DFT results

Formula  Symmetry  System  Theory  Remark  Result  lab value
Zr2Hf2Si3Ge  Pm  under biaxial strain of +1.2% in the (001) plane  PBEsol  -  near-Fermi-level density of states (DOS, window half-width ≈ 0.2 eV) 0.267 states/eV per atom; E_strained − E_unstrained 4.001 meV per atom; mean in-plane stress σ∥ (positive = tensile) 3.127 GPa  -
Sn3TiTe8  R-3m  -  LAK  -  near-Fermi-level density of states (DOS, window half-width ≈ 0.4 eV) 0.612 states/eV per atom  -
ReCr2AgO8  I-4  -  r²SCAN  -  maximum atom-resolved spin moment 3.660 μB  -
Sn2Si3CGe4  R3m  under biaxial strain of +3% in the (0001) plane  GFN1-xTB (tight binding)  -  E_strained − E_unstrained 17.04 meV per atom; mean in-plane stress σ∥ (positive = tensile) 3.978 GPa  -
MoWTeSe3  P1  under uniaxial strain of -1% in the [001] direction  r²SCAN+rVV10  -  calculated smallest direct gap 1.214 eV  -
MoHfCN  R3m  -  TPSS  doubtful: it includes the strain energy of another functional's geometry  formation enthalpy -0.8 eV atom⁻¹  -
ZrSiC2  R3m  uniaxially strained by +1.6% along [0001], zero transverse strain  PBE  -  orientationally averaged effective hole mass (harmonic average) 0.775 m_0; E_strained − E_unstrained 3.687 meV per atom; uniaxial stress (tension positive) 5.433 GPa  -
Pd3TeO6  R3  -  PBEsol  -  atomic volume 12 Å^3/atom  -
AlCoRuTa  P4mm  under biaxial strain of +0.75% in the (001) plane  PBEsol  -  (001) out-of-plane strain -0.502 %  -
hexagonal Ni2In  P63/mmc  -  PBEsol  -  calculated density 9.586 g/cc; mean nearest-neighbor separation 2.493 Å; unit-cell edge length a 4.244 Å; c 5.158 Å; average In-site bond length (11 nearest neighbors) 2.647 Å  a = 4.2 Å (NiAs type)
MoWSe2Te2  P2_1/m  -  PBE+D3(BJ)  -  atomic volume 23 Å^3/atom  -
MoP2  C2/m  -  PBEsol  -  d_min(P–first shell) 2.197 Å; longest center-to-vertex distance in the P coordination polyhedron 2.760 Å  -
MoW2O9  P4/mmm  -  PET-OMat-S (machine-learned potential)  without LO-TO splitting  highest phonon wavenumber at q = 0 (without LO–TO splitting) 945 cm-1  -
CoFe2Ni  P4mm  -  MEAM (force field)  -  elastic stiffness coefficient c44 91.22 GPa; Voigt-Reuss-Hill Poisson ratio ν_VRH 0.342; vL (polycrystal) 5.760 km/s; transverse elastic wave velocity in the polycrystal 2.822 km/s; Debye temperature from elastic constants 418.7 K  -
SrCu2B2O6  I4/mcm  +2% biaxial strain in the (100) plane  mBJ  not the ground state; doubtful  net spin moment 0.2 μ_B/atom  -
tantalum carbide  P6_3/mmc  -  LDA  -  near-Fermi-level density of states (DOS, window half-width ≈ 0.2 eV) 0.427 states/eV per atom; energy relative to the rock-salt phase 235.9 meV per atom  -
Cu2NiFe2  Immm  -  PBEsol  -  net spin moment 1.1 μ_B/atom  -
Sr2TiSnO6  P4/mmm  -  PBE  -  formation enthalpy -2.7 eV atom⁻¹  -
Ga6P2AsSb3  Pm  -  AM05  doubtful: it includes the strain energy of another functional's geometry  formation enthalpy -0.2 eV atom⁻¹  -
ZnCdS2  P-4m2  -  GW (G0W0@PBEsol)  -  calculated E_gap 2.4 eV  -
Bi3PdPt2Lu3  Imm2  -  PET-OMat-S (machine-learned potential)  -  lowest optical phonon frequency at Γ (imaginary shown as negative) 65.31 cm-1  -
Ca3SiGe5  R3  -1.6% biaxial strain in the (0001) plane  PBE  -  near-Fermi-level density of states (DOS, window half-width ≈ 0.2 eV) 0.108 states/eV per atom; E_strained − E_unstrained 4.803 meV per atom; mean in-plane stress σ∥ (positive = tensile) -2.066 GPa  -
CaCoSO  Cmcm  -  MACE-MPA-0 (machine-learned potential)  -  G_Hill 26.74 GPa; Young's modulus (Voigt–Reuss–Hill average) 71.85 GPa  -
ZnCdTe2  P3m1  under biaxial strain of +1.6% in the (0001) plane  PBEsol  -  unit-cell edge length a 4.480 Å; c 14.47 Å; calculated density 5.720 g/cc; mean nearest-neighbor separation 2.699 Å; d_min(Zn–first shell) 2.633 Å; longest center-to-vertex distance in the Zn coordination polyhedron 2.702 Å  -